DFT results

HSE06 predicts that a (110)-oriented surface of AgPtGaO$_{4}$ (Imma) (outermost layer half a plane of Ag, subsurface 2 O, from the bulk band edges) has an electron affinity of 3.84 eV.
r²SCAN with HSE06 band edges predicts that Al on Sc's site in zircon-type ScPO4 (I41/amd) (remark: further charges may be stable) has a number of unpaired spins in charge state +1 of 1 and a number of unpaired spins in charge state 0 of 0.00.
r²SCAN+rVV10 with HSE06 band edges predicts that the $\mathrm{P_{Se}}$ defect in CsAsSe$_{2}$ (Pbca) (site 8c at 0.02 0.63 0.72, in the growth that favours it most) (remark: further charges may be stable) has a formation energy in the +1 charge state with the Fermi level at the valence band maximum of 1.64 eV, a formation energy in the 0 charge state with the Fermi level at the valence band maximum of 1.46 eV and a formation energy in the -1 charge state with the Fermi level at the valence band maximum of 2.40 eV.
r2SCAN gives Mg2Mo3O8 (P63mc) a shortest Mo–O distance of 1.95 angstrom and a shortest Mg–O distance of 1.96 angstrom.
r²SCAN+rVV10 gives trigonal Ge$_{2}$Sb$_{2}$Te$_{5}$ a density of states at the Fermi level with spin-orbit coupling of 0.03 per eV per atom.
r²SCAN with HSE06 band edges predicts that Li on Cd's site in CdSnF6 (R-3) (remark: further charges may be stable) has a (0/−1) charge transition level above the VBM of 2.54 eV and a (0/−1) charge transition level below the CBM of 3.71 eV.
HSE06 gives the $\mathrm{La_{Ca}}$–$\mathrm{Y_{Ca}}$ complex in cubic CaF$_{2}$ a complex binding energy for Fermi level at the host's own trapped hole's level (isolated defects minus complex) of -0.52 eV and a complex binding energy for E$_{F}$ at midgap (isolated defects minus complex) of -0.52 eV.
r²SCAN with HSE06 band edges gives Mg on Sn's site in MgSn(BO3)2 (R-3) (remark: further charges may be stable) a ZPL energy for electron capture by the -1 charge state of 3.31 eV, a reorganization energy for electron capture by the q = -1 defect of 1.27 eV, a mean phonon energy E$_{ph}$ for capture of an electron by the -1 charge state of 104 meV, a lower-bound Huang-Rhys factor for capture of an electron by the defect with charge -1 of 12.2, a classical energy barrier to non-radiative electron capture by the defect in charge state -1 of 0.82 eV and a luminescence peak if a centre of charge -1 captures an electron radiatively of 2.04 eV.
r2SCAN gives a (0001)-oriented surface of Zr$_{6}$MnTe$_{2}$ (P$\bar{6}$2m) (outermost layer Zr$_{3}$Te$_{2}$, subsurface Zr$_{3}$Mn) a work function φ of 3.50 eV.
r2SCAN predicts that CuAlTeSe (I2$_{1}$2$_{1}$2$_{1}$) has an energy above the hull (EAH) of 26 meV atom⁻¹, a cohesive energy of 3.63 eV per atom, a ρ$_{calc}$ of 5.05 g/cm³ and a formation energy per atom including spin-orbit coupling of -0.556 eV per atom.
r2SCAN predicts that a (010)-oriented surface of Sr$_{4}$Hf$_{3}$SnO$_{12}$ (P$\bar{1}$) (outermost layer 2 O, subsurface Sr$_{2}$HfSnO$_{2}$, from the bulk band edges) has an ionization energy of 6.72 eV.
r2SCAN predicts that Ca$_{2}$Ti$_{3}$O$_{8}$ (C2/m) has an energy above the hull (EAH) of 9 meV atom⁻¹, a cohesive energy of 6.56 eV per atom and a ρ$_{calc}$ of 3.66 g/cm³.
r2SCAN predicts that a (001)-oriented surface of BiAsO$_{4}$ (P2$_{1}$/c) (outermost layer O, subsurface 2 O) has a calculated band gap at the surface of 3.65 eV.
HSE06 predicts that the $\mathrm{Y_{Al}}$–$\mathrm{Y_{Al}}$ complex in sapphire (Al$_{2}$O$_{3}$) has a (+2/+1) charge transition level above the VBM of 0.19 eV, a (+2/+1) charge transition level below the CBM of 7.91 eV, a (+1/0) charge transition level above the VBM of 0.58 eV, a (+1/0) charge transition level below the CBM of 7.53 eV, a (0/−1) charge transition level above the VBM of 7.87 eV and a (0/−1) charge transition level below the CBM of 0.24 eV.
r²SCAN+rVV10 gives the (100) surface of C4H5LiO2 (C2/c) (ending in H over HC, from the bulk band edges) an ionization energy of 5.65 eV.
r2SCAN predicts that a (101)-oriented surface of Cr$_{2}$Al (I4/mmm) (outermost layer Cr, subsurface Al) has a vertical relaxation of surface chromium (negative towards the centre of the slab) of 0.16 angstrom.
r2SCAN predicts that a (001)-oriented surface of La$_{5}$Ge$_{6}$ (Cmmm) (outermost layer half a plane of La$_{2}$Ge$_{4}$, subsurface La$_{3}$Ge$_{2}$) has a half the trace of the surface stress tensor (tensile positive) of 0.9 N/m.
r²SCAN+rVV10 with HSE06 band edges gives Mg on Sn's site in Mg2SnSiAs4 (I-4) (remark: further charges may be stable) a number of unpaired spins in charge state -1 of 1 and a number of unpaired spins in charge state -2 of 0.00.
r2SCAN predicts that a (001)-oriented surface of Ba$_{5}$Sn$_{3}$ (I4/mcm) (outermost layer Sn, subsurface 2 Ba) has a work function φ of 3.83 eV.
r²SCAN+rVV10 with HSE06 band edges gives N on S's site in MgHgCd2S4 (I-42m) (in the growth that favours it most) an energy of defect formation with the Fermi level at the gap centre of 3.85 eV.
r²SCAN+rVV10 with HSE06 band edges gives vanadium substituting for tin in MgBeSn$_{2}$As$_{4}$ (I$\bar{4}$) (site 2d at 0 0.5 0.75, in the growth that favours it most) a formation energy in the +1 charge state with the Fermi level at the valence band maximum of 1.78 eV, a formation energy in the 0 charge state with the Fermi level at the valence band maximum of 1.80 eV, a formation energy in the -1 charge state with the Fermi level at the valence band maximum of 2.15 eV and a formation energy in the -2 charge state with the Fermi level at the valence band maximum of 3.77 eV.
r²SCAN with HSE06 band edges gives the $\mathrm{V_{F}}$ defect in Hg$_{2}$(AsO$_{4}$)F (C2/c) (in equilibrium with the phases into which the crystal would decompose) a formation energy in the +1 charge state with the Fermi level at the valence band maximum of -1.26 eV and a formation energy in the 0 charge state with the Fermi level at the valence band maximum of 0.92 eV.
r2SCAN predicts that carbon interstitial migration in ordered ferroelectric Hf$_{0.5}$Zr$_{0.5}$O$_{2}$ (charge state +4) has a migration energy (E$_{m}$) parallel to [1 0 0] of 0.98 eV, a (0 1 0) in-plane migration barrier (upper bound) of 1.65 eV and an upper limit on E$_{mig}$ for 3D diffusion of 2.40 eV.
r²SCAN+rVV10 predicts that a randomly mixed alloy of CdTeS (S content 62.9%) (F$\bar{4}$3m) has a mean atomic volume of 28.2 Å³/atom.